Simulation summary

Crystal, Case, Theory, Remark, Log10 of the uptake rate on TiSi2(001) over that on SiO2 (150 °C), Log10 of the uptake rate on TiSi2(001) over that on SiO2 (250 °C), Log10 of the uptake rate on TiSi2(001) over that on SiO2 (350 °C)
bare C54-TiSi2(001) surface relative to amorphous SiO2 (OH density 4.1 nm⁻²), "initial uptake of (cyclopentadienyl)trimethoxohafnium with no inhibitor, precursor pressure of 10 Pa", transition-state theory on optB88-vdW//r²SCAN+rVV10 (no better than guessing on published processes), "r2SCAN+rVV10 missed its lab check on sticking probabilities; first steps on ideal surfaces, not a film's selectivity; one patch of a glass that a learned potential made; the slab has a lower form; this approach missed its lab check on selectivity; uptake on TiSi2(001) may be too high", 0.0, 0.0, 0.1